Q: What does harmonic transition-state theory on RPBE//rev-vdW-DF2 give for the elementary step CH3NH2* + * → CH2NH2* + H* on Ru(10-15)?
A: The log10 of the forward rate constant in s⁻¹ at 200 °C is 6.0, the log10 of the forward rate constant in s⁻¹ at 300 °C is 7.0, the log10 of the forward rate constant in s⁻¹ at 400 °C is 7.7, the log10 of the reverse rate constant in s⁻¹ at 300 °C, per site at unit coverages is 4.1 and the log10 of the reaction probability per gas-surface collision at 300 °C is -2.3.

Q: What does harmonic transition-state theory on RPBE//rev-vdW-DF2 give for cyclo[C(CC)CCHCHCHCH]* → cyclo[CCCHCHCHCH]* + C2* on the Mo(111) surface?
A: The log10 of the forward rate constant in s⁻¹ at 200 °C is 5.4, the log10 of the forward rate constant in s⁻¹ at 300 °C is 6.7, the log10 of the forward rate constant in s⁻¹ at 400 °C is 7.7 and the log10 of the reverse rate constant in s⁻¹ at 300 °C, per site at unit coverages is 1.9.

Task: estimate the harmonic transition-state theory on r2SCAN+rVV10//rev-vdW-DF2 result for SiClCH2CHCH2* → CH2CHCH2* + SiCl* on Si-terminated PtSi(011) (b < a < c) (remark: the same calculation in rev-vdW-DF2 missed its lab check on barriers; the barrier may be far too high, as the path may not begin at the reactant's lowest pose).
Answer: log10 of the forward rate constant in s⁻¹ at 200 °C 5.5, log10 of the forward rate constant in s⁻¹ at 300 °C 7.1, log10 of the forward rate constant in s⁻¹ at 400 °C 8.1 and log10 of the reverse rate constant in s⁻¹ at 300 °C, per site at unit coverages 8.9

Q: What does harmonic transition-state theory on r2SCAN+rVV10//rev-vdW-DF2 give for the BN(a) → B(a) + N(a) dissociation step on the Ir(111) facet (remark: the same calculation in rev-vdW-DF2 missed its lab check on barriers)?
A: The log10 of the forward rate constant in s⁻¹ at 200 °C is 1.3, the log10 of the forward rate constant in s⁻¹ at 300 °C is 3.3, the log10 of the forward rate constant in s⁻¹ at 400 °C is 4.7 and the log10 of the reverse rate constant in s⁻¹ at 300 °C, per site at unit coverages is -0.6.

Task: estimate the harmonic transition-state theory on rev-vdW-DF2 result for the reaction SiF3* → SiF2* + F* on Si-terminated TaSi2(10-12) (remark: this method missed its lab check on barriers).
Answer: log10 of the forward rate constant in s⁻¹ at 200 °C 9.0, log10 of the forward rate constant in s⁻¹ at 300 °C 9.8 and log10 of the forward rate constant in s⁻¹ at 400 °C 10.4

Task: estimate the harmonic transition-state theory on r2SCAN+rVV10//rev-vdW-DF2 result for the reaction Ti(CH3)* + H* → Ti* + CH4* on Si-terminated C54-TiSi2(111) (remark: the same calculation in rev-vdW-DF2 missed its lab check on barriers; the saddle is only one stage's, and another may be higher; DFT didn't follow the whole path).
Answer: 200 °C forward rate constant per site at unit coverages, log10(k/s⁻¹) 7.6, 300 °C forward rate constant per site at unit coverages, log10(k/s⁻¹) 8.4, 400 °C forward rate constant per site at unit coverages, log10(k/s⁻¹) 9.0 and log10 of the reverse rate constant in s⁻¹ at 300 °C, per site at unit coverages 7.7

Q: What does harmonic transition-state theory on RPBE//rev-vdW-DF2 give for the surface reaction Mo(NH3)F5(ads) → Mo(NH3)F4(ads) + F(ads) on the Mo/N-terminated (001) plane of β-Mo2N?
A: The log10 of the forward rate constant in s⁻¹ at 200 °C is 13.0, the log10 of the forward rate constant in s⁻¹ at 300 °C is 13.1, the log10 of the forward rate constant in s⁻¹ at 400 °C is 13.1 and the log10 of the reverse rate constant in s⁻¹ at 300 °C, per site at unit coverages is -6.1.

Task: estimate the harmonic transition-state theory on r2SCAN+rVV10//rev-vdW-DF2 result for the reaction Co(Me-amd)* → Co(CH3NC(CH2)NCH3)* + H* on Si-terminated CoSi2(111) (Me-amd: N,N'-dimethylacetamidinate) (remark: the same calculation in rev-vdW-DF2 missed its lab check on barriers).
Answer: log10 of the forward rate constant in s⁻¹ at 200 °C -2.0, log10 of the forward rate constant in s⁻¹ at 300 °C 0.3, log10 of the forward rate constant in s⁻¹ at 400 °C 2.0 and log10 of the reverse rate constant in s⁻¹ at 300 °C, per site at unit coverages 6.0

Q: What does harmonic transition-state theory on r2SCAN+rVV10//rev-vdW-DF2 give for the reaction CH3CH2CH3* → CH3CH2CH2* + H* on Ni-terminated δ-Ni2Si(100) (axes b < a < c) (remark: the same calculation in rev-vdW-DF2 missed its lab check on barriers)?
A: The log10 of the forward rate constant in s⁻¹ at 200 °C is 4.8, the log10 of the forward rate constant in s⁻¹ at 300 °C is 6.2, the log10 of the forward rate constant in s⁻¹ at 400 °C is 7.2, the log10 of the reverse rate constant in s⁻¹ at 300 °C, per site at unit coverages is 9.2 and the log10 of the reaction probability per gas-surface collision at 300 °C is -3.8.

Task: estimate the harmonic transition-state theory on r2SCAN+rVV10//rev-vdW-DF2 result for the reaction AlBrI3* → AlBrI2* + I* on Al/Sc-terminated Al3Sc(111) (remark: the same calculation in rev-vdW-DF2 missed its lab check on barriers).
Answer: log10 of the forward rate constant in s⁻¹ at 200 °C 9.8, log10 of the forward rate constant in s⁻¹ at 300 °C 10.2, log10 of the forward rate constant in s⁻¹ at 400 °C 10.6 and log10 of the reverse rate constant in s⁻¹ at 300 °C, per site at unit coverages 1.8

Task: estimate the harmonic transition-state theory on optB88-vdW//rev-vdW-DF2 result for the reaction Ru(dmbd)(CO)2* → Ru(dmbd)(CO)* + CO* on Ru/Si-terminated CsCl-type RuSi(110) (dmbd: 2,3-dimethylbutadiene) (remark: the same calculation in rev-vdW-DF2 missed its lab check on barriers).
Answer: log10 of the forward rate constant in s⁻¹ at 200 °C 11.4, log10 of the forward rate constant in s⁻¹ at 300 °C 11.6, log10 of the forward rate constant in s⁻¹ at 400 °C 11.7 and log10 of the reverse rate constant in s⁻¹ at 300 °C, per site at unit coverages 6.8

Q: What does harmonic transition-state theory on r2SCAN+rVV10//rev-vdW-DF2 give for the reaction Al(hfac)(CH3)* → Al(CH3)* + hfac* on Rh(111) (hfac: hexafluoroacetylacetonate) (remark: the same calculation in rev-vdW-DF2 missed its lab check on barriers; the slab's lower magnetic state isn't used)?
A: The log10 of the forward rate constant in s⁻¹ at 200 °C is -0.7, the log10 of the forward rate constant in s⁻¹ at 300 °C is 1.9, the log10 of the forward rate constant in s⁻¹ at 400 °C is 3.6 and the log10 of the reverse rate constant in s⁻¹ at 300 °C, per site at unit coverages is 11.2.

Task: estimate the harmonic transition-state theory on optB88-vdW//rev-vdW-DF2 result for the elementary step CH2* + * → CH* + H* on Cu(111) (remark: the same calculation in rev-vdW-DF2 missed its lab check on barriers).
Answer: log10 of the forward rate constant in s⁻¹ at 200 °C 2.9, log10 of the forward rate constant in s⁻¹ at 300 °C 4.6, log10 of the forward rate constant in s⁻¹ at 400 °C 5.8 and log10 of the reverse rate constant in s⁻¹ at 300 °C, per site at unit coverages 8.4

Task: estimate the harmonic transition-state theory on RPBE//rev-vdW-DF2 result for the splitting of adsorbed SiH2I into adsorbed SiH2 and one iodine adatom on the silicon-terminated (210) face of TiSi (axis lengths b < c < a) (remark: the saddle has no imaginary mode on a rigid slab).
Answer: log10 of the forward rate constant in s⁻¹ at 200 °C 10.6, log10 of the forward rate constant in s⁻¹ at 300 °C 10.9, log10 of the forward rate constant in s⁻¹ at 400 °C 11.1 and log10 of the reverse rate constant in s⁻¹ at 300 °C, per site at unit coverages 11.0

Q: What does harmonic transition-state theory on r2SCAN+rVV10//rev-vdW-DF2 give for the reaction W((CH3)3CN)2* + O* → W(CH3C(CH2)(CH3)N)((CH3)3CN)* + OH* on W(110) (remark: the same calculation in rev-vdW-DF2 missed its lab check on barriers)?
A: The 200 °C forward rate constant per site at unit coverages, log10(k/s⁻¹) is -1.7, the 300 °C forward rate constant per site at unit coverages, log10(k/s⁻¹) is 0.6 and the 400 °C forward rate constant per site at unit coverages, log10(k/s⁻¹) is 2.2.

Task: estimate the harmonic transition-state theory on rev-vdW-DF2 result for the splitting of adsorbed SiHCl into adsorbed SiH and one chlorine adatom on the silicon-terminated (210) face of HfSi (axis lengths b < c < a) (remark: this method missed its lab check on barriers).
Answer: log10 of the forward rate constant in s⁻¹ at 200 °C 12.3, log10 of the forward rate constant in s⁻¹ at 300 °C 12.3, log10 of the forward rate constant in s⁻¹ at 400 °C 12.4 and log10 of the reverse rate constant in s⁻¹ at 300 °C, per site at unit coverages 10.6

Task: estimate the harmonic transition-state theory on r2SCAN+rVV10//rev-vdW-DF2 result for Al(CH3)2ClF(ads) → Al(CH3)ClF(ads) + CH3(ads) on γ-TiAl(110) with Al termination (remark: the same calculation in rev-vdW-DF2 missed its lab check on barriers; the slab's lower magnetic state isn't used).
Answer: log10 of the forward rate constant in s⁻¹ at 200 °C 3.2, log10 of the forward rate constant in s⁻¹ at 300 °C 4.6, log10 of the forward rate constant in s⁻¹ at 400 °C 5.7 and log10 of the reverse rate constant in s⁻¹ at 300 °C, per site at unit coverages 4.2

Task: estimate the harmonic transition-state theory on rev-vdW-DF2 result for the reaction (Cp)* → CHCHCHCHCH* on Si-terminated hexagonal MoSi2(10-11) (remark: this method missed its lab check on barriers).
Answer: log10 of the forward rate constant in s⁻¹ at 200 °C 1.5, log10 of the forward rate constant in s⁻¹ at 300 °C 3.3, log10 of the forward rate constant in s⁻¹ at 400 °C 4.6 and decadic logarithm of the backward rate coefficient in s⁻¹ at 300 °C -0.8

Task: estimate the harmonic transition-state theory on r2SCAN+rVV10//rev-vdW-DF2 result for the reaction CH2CH* → CH2* + CH* on Al-terminated Al3Ti(110) (remark: the same calculation in rev-vdW-DF2 missed its lab check on barriers).
Answer: log10 of the forward rate constant in s⁻¹ at 200 °C 4.1, log10 of the forward rate constant in s⁻¹ at 300 °C 5.7, log10 of the forward rate constant in s⁻¹ at 400 °C 6.8 and log10 of the reverse rate constant in s⁻¹ at 300 °C, per site at unit coverages 3.4

Q: What does harmonic transition-state theory on r2SCAN+rVV10//rev-vdW-DF2 give for the reaction Al(CH3CH(CH2)CH3)I* → Al(CH3CH(CH2)CH3)* + I* on Al-terminated θ-CuAl2(001) (remark: the same calculation in rev-vdW-DF2 missed its lab check on barriers)?
A: The log10 of the forward rate constant in s⁻¹ at 200 °C is 8.3, the log10 of the forward rate constant in s⁻¹ at 300 °C is 9.1, the log10 of the forward rate constant in s⁻¹ at 400 °C is 9.6 and the log10 of the reverse rate constant in s⁻¹ at 300 °C, per site at unit coverages is 8.7.

Q: What does harmonic transition-state theory on rev-vdW-DF2 give for the decomposition of the PF adsorbate to F and P adatoms on silicon-terminated NiSi2(111) (remark: this method missed its lab check on barriers)?
A: The log10 of the forward rate constant in s⁻¹ at 200 °C is 8.7, the log10 of the forward rate constant in s⁻¹ at 300 °C is 9.4, the log10 of the forward rate constant in s⁻¹ at 400 °C is 10.0 and the log10 of the reverse rate constant in s⁻¹ at 300 °C, per site at unit coverages is -6.2.

Q: What does harmonic transition-state theory on RPBE//rev-vdW-DF2 give for transfer of C2H5 from adsorbed Al(C2H5) to the Al/Co-terminated CoAl(110) surface, leaving Al*?
A: The log10 of the forward rate constant in s⁻¹ at 200 °C is -5.7, the log10 of the forward rate constant in s⁻¹ at 300 °C is -2.7, the log10 of the forward rate constant in s⁻¹ at 400 °C is -0.5 and the log10 of the reverse rate constant in s⁻¹ at 300 °C, per site at unit coverages is 7.5.

Task: estimate the harmonic transition-state theory on optB88-vdW//rev-vdW-DF2 result for the conversion of the SiI2OC(CH3)(CHC(CH3)(O)) adsorbate to acetylacetonate and SiI2 adspecies at the Si-terminated (011) surface of the MnP-type phase of RhSi (unit cell with b < a < c) (acac: acetylacetonate) (remark: the same calculation in rev-vdW-DF2 missed its lab check on barriers).
Answer: log10 of the forward rate constant in s⁻¹ at 200 °C 1.0, log10 of the forward rate constant in s⁻¹ at 300 °C 3.3, log10 of the forward rate constant in s⁻¹ at 400 °C 5.0 and log10 of the reverse rate constant in s⁻¹ at 300 °C, per site at unit coverages 7.8

Task: estimate the harmonic transition-state theory on optB88-vdW//rev-vdW-DF2 result for the reaction AlH(Me-amd)* → Al(Me-amd)* + H* on Al/Ni-terminated NiAl(110) (Me-amd: N,N'-dimethylacetamidinate) (remark: the same calculation in rev-vdW-DF2 missed its lab check on barriers).
Answer: log10 of the forward rate constant in s⁻¹ at 200 °C 11.8, log10 of the forward rate constant in s⁻¹ at 300 °C 12.1, log10 of the forward rate constant in s⁻¹ at 400 °C 12.3 and log10 of the reverse rate constant in s⁻¹ at 300 °C, per site at unit coverages 11.5

Q: What does harmonic transition-state theory on r2SCAN+rVV10//rev-vdW-DF2 give for the reaction CH3N(C)CHCN(C)CH3* → CH3N(C)CHC* + CH3NC* on Co(0001) (remark: the same calculation in rev-vdW-DF2 missed its lab check on barriers)?
A: The log10 of the forward rate constant in s⁻¹ at 200 °C is 6.2, the log10 of the forward rate constant in s⁻¹ at 300 °C is 7.4, the log10 of the forward rate constant in s⁻¹ at 400 °C is 8.2 and the log10 of the reverse rate constant in s⁻¹ at 300 °C, per site at unit coverages is 3.3.

Task: estimate the harmonic transition-state theory on rev-vdW-DF2 result for the reaction CH3O* → CH3* + O* on Si-terminated ZrSi2(021) (axes c < a < b) (remark: this method missed its lab check on barriers).
Answer: log10 of the forward rate constant in s⁻¹ at 200 °C -2.5, log10 of the forward rate constant in s⁻¹ at 300 °C 0.3, log10 of the forward rate constant in s⁻¹ at 400 °C 2.2 and log10 of the reverse rate constant in s⁻¹ at 300 °C, per site at unit coverages -11.8

Task: estimate the harmonic transition-state theory on rev-vdW-DF2 result for TaBr4* → TaBr3* + Br* on the N-terminated ε-TaN(10-11) surface (remark: this method missed its lab check on barriers).
Answer: log10 of the forward rate constant in s⁻¹ at 200 °C 10.5, log10 of the forward rate constant in s⁻¹ at 300 °C 10.9, log10 of the forward rate constant in s⁻¹ at 400 °C 11.1 and log10 of the reverse rate constant in s⁻¹ at 300 °C, per site at unit coverages 4.0

Task: estimate the harmonic transition-state theory on RPBE//rev-vdW-DF2 result for the surface reaction SiClF3_ads → SiF3_ads + Cl_ads on CoSi(100), Co/Si termination (remark: DFT didn't follow the whole path; the reactant is unbound in this method, so this means little).
Answer: log10 of the forward rate constant in s⁻¹ at 200 °C 6.2, log10 of the forward rate constant in s⁻¹ at 300 °C 7.3 and log10 of the forward rate constant in s⁻¹ at 400 °C 8.0